Calculated properties

formula & case & theory & remark & result \\
\hline
the gas-phase protolysis PtCl2(CO)2 + HI → PtClI(CO)2 + HCl & - & transition-state theory with Eckart tunneling on ωB97M-V//ωB97X-D3(BJ) & this method missed its lab check on rates & log10 of the reaction probability per collision (100 °C, high-pressure limit) -12.0; log10 of the reaction probability per collision (200 °C, high-pressure limit) -10.3; log10 of the reaction probability per collision (300 °C, high-pressure limit) -9.1; log10 of the reaction probability per collision (400 °C, high-pressure limit) -8.3 \\
bare Mo(110) & reaction MoCl5 → MoCl4* + Cl* at a full inhibitor layer of benzotriazole (bound by benzotriazole → C6H5N3*; 2.0 per nm²), 1.54 nm² cell, gas at 10 Pa & transition-state theory on r2SCAN+rVV10 & not checked against measurements; an upper limit; the inhibitors move aside, over an unknown barrier; with estimated vibrations & log10 of the reaction probability per collision (400 °C) 0.0 \\
gas-phase protolysis RuCp2 + N2H4 → Ru(NH2NH)Cp + CpH & - & transition-state theory with Eckart tunneling on ωB97M-V//ωB97X-D3(BJ) & this method missed its lab check on rates; part of the path wasn't followed, so the barrier may be higher & log10 of the reaction probability per collision (100 °C, high-pressure limit) -32.7; log10 of the reaction probability per collision (200 °C, high-pressure limit) -26.8; log10 of the reaction probability per collision (300 °C, high-pressure limit) -22.9; log10 of the reaction probability per collision (400 °C, high-pressure limit) -20.1 \\
clean TiN(100) & reaction [C4H10N]* + Ru(tmm)(CO)3 → [C4H10N]Ru(tmm)(CO)2* + CO (Ru(tmm)(CO)3 = tricarbonyl(trimethylenemethane)ruthenium) at a full inhibitor layer of butylamine (bound by BuNH2 → C4H10N* + ½ H2; 5.6 per nm²), 1.78 nm² cell, gas at 10 Pa & transition-state theory on optB88-vdW//r2SCAN+rVV10 & not checked against measurements; from a constrained structure, not a true saddle; with estimated vibrations & log10 of the reaction probability per collision (250 °C) -40.4 \\